Computed values

According to LDA, a neutral Sb interstitial in LiCaSb [Pnma] (24-atom cell) has a calculated gap between filled and empty levels of 0.000 eV.

According to DD-RSH-CAM, Ta-site Ga in M-YTaO4 (1 in 4) has a calculated gap between filled and empty levels of 3.983 eV, a net spin moment of the cell of 2 μB and a largest spin moment on one atom of 0.825 μB.

According to LDA, a neutral Ge vacancy (site 2 of 3) in Si6CGe5 [C222] (24-atom cell) has a calculated gap between filled and empty levels of 0.000 eV.

At the PBEsol level, a neutral S-site vacancy in Pb6S2Se3Te [P-1, triclinic] (36-atom cell) shows a calculated gap between filled and empty levels of 0.048 eV and a calculated widest gap near the Fermi level of 0.223 eV.